r²SCAN with semicore states predicts that an O atom (bonded to 1 In, 1 Ga and 1 Zn at 1.86 to 2.05 Å) in a-InGaZnO4 at a low density of 4.75 g/cm³ (undefected host, quenched structure no. 7) (remark: such values missed their lab check; a learned potential made the glass) has a nuclear quadrupole coupling constant C_Q of ¹⁷O of 4.07 MHz.